DFT results

Within r2SCAN+rVV10, the etch step (*O)3Si(CH3) + H2O(g) → (*O)2Si(CH3)(OH) + *OH (H2O breaking the Si-O back bond) on α-cristobalite SiO2(101) with 4.9 Si-CH3 per nm² (1.63 nm² cell) is found to have a zero-point contribution to the activation barrier measured from the adsorbed reactant of -0.04 eV, a zero-point energy correction to the TS energy with respect to the isolated reactants of 0.05 eV, a zero-point contribution to the adsorption energy of the reactant of 0.09 eV and a zero-point energy difference, product minus isolated reactants of 0.11 eV. Within r2SCAN+rVV10, the reaction SiHCl* → Si* + HCl(g) (elimination from an adsorbed fragment; the group's Cl leaves with one of its own H atoms) bridging the two atoms of one dimer (Si and Si) on otherwise unpassivated Si(001)-(2×1) (2.36 nm² cell) (remark: its electronic state is in doubt; the saddle covers only part of the step) is found to have a ZPE correction to E_a of -0.04 eV. Within r2SCAN+rVV10, the etch step (*Ge)3GeH + HBr(g) → (*Ge)2GeHBr + *GeH (HBr breaking the Ge-Ge back bond) on Ge(111) with a single hydrogen atom chemisorbed on each first-layer germanium atom (1.25 nm² cell) is found to have a zero-point contribution to the activation barrier measured from the adsorbed reactant of -0.04 eV, a zero-point energy correction to the TS energy with respect to the isolated reactants of -0.02 eV, a zero-point contribution to the adsorption energy of the reactant of 0.02 eV and a zero-point energy difference, product minus isolated reactants of 0.06 eV. The reaction SiH3CH3(g) + H* → SiH2CH3* + H2(g) (exchange with a surface group; the two bonds swap partners) at a surface Ge atom next to Ge on hydrogen-covered Si(001) with a (2×1) reconstruction (2.36 nm² cell) was studied in r2SCAN+rVV10, where its zero-point vibrational energy (ZPVE) correction to the barrier from the adsorbed state equals -0.04 eV, its ZPE correction to the TS energy (relative to separated reactants) equals -0.01 eV, its zero-point vibrational energy (ZPVE) correction to the adsorption energy prior to reaction equals 0.03 eV and its zero-point energy correction to the reaction energy (separated reactants to separated products) equals -0.11 eV.